DFT results

Q: What does DFT (PBEsol) give for half-Heusler MgAuSn (wavelength: 633, thickness: 10)?
A: The least plasma energy over polarisations is 6.63 eV, the ratio of the second-greatest to the greatest of the three principal plasma energies is 1, the width of the hyperbolic range of photon energy is 0.00 eV and the contrast of the reflectance between polarisations at 633 nm is 0 points.

Q: What does r²SCAN+D4 give for Bi$_{8}$Te$_{3}$ (R$\bar{3}$m, no. 166)?
A: The volume is 35.4 Å³/atom.

Task: estimate the HSE06, with r²SCAN's spin-orbit correction result for BaGa$_{2}$I$_{6}$ (R3, no. 146).
Answer: calculated band gap in the photodiode 3.35 eV

Task: estimate the Boltzmann equation in r²SCAN+rVV10 result for Cd$_{4}$Te$_{3}$S (Pmm2, no. 25).
Answer: ratio of the best direction's lattice thermal conductivity to the worst's at 300 K by the Boltzmann equation in r2SCAN 1.20, lattice thermal conductivity in its worst direction at 300 K by the Boltzmann equation in r2SCAN 3.03 W/(m K), mean width of the phonons, as a share of their frequency, in r2SCAN with dispersion forces at 300 K 2.6 % and mean lattice thermal conductivity at 300 K by the Boltzmann equation in r2SCAN 3.24 W/(m K)